Calculated properties

formula; symmetry; case; theory; remark; result
lanthanum hexaboride (LaB₆); Pm3̄m; neutral Bᵢ center, 28-atom cell; DFT (PBEsol); -; density of states N(E) averaged over approximately EF ± 0.4 eV 0.136 states/eV per atom
ordered TiTa₀.₅Nb₀.₅Al₆; Pmmm; neutral V_Al center (site 6 of 6), 32-atom cell; WC; -; density of states N(E) averaged over approximately EF ± 0.4 eV 0.458 states/eV per atom
ordered Ge₀.₅Si₀.₅O₂; Pmn2₁; (100)-oriented surface, 7.0 Å film; DFT (LDA); doubtful: it includes the strain energy of another functional's geometry; E_surf 2.92 J/m^2
layered LiTiO₂; R3̄m; N_O center, 1 in 14; DFT (LDA); -; density of states N(E) averaged over approximately EF ± 0.4 eV 0.398 states/eV per atom
CrFe₂Al; Fm3̄m; (110)-oriented surface, 4.0 Å film; DFT (PBEsol); doubtful; "mean NN distance 2.295 angstrom; slab thickness between the outermost nuclei 2.668 angstrom; smallest interatomic separation 2.222 angstrom"
ZrSiN₂F₂; -; (010) slab, about 7 Å thick (on the ordered crystal's own axes), with H for the outermost F; DFT (LDA); -; ionization potential (IP) 5.70 eV
ThCo2Si2; I4/mmm; -; MACE-MPA-0 (machine-learned potential); -; wavenumber of the lowest-lying optical phonon at the Brillouin zone centre (negative if imaginary) 118.8 cm⁻¹
Fe₂PtNi; Pmmm; -; optB88-vdW; -; magnetic moment 1.61 Bohr magnetons per atom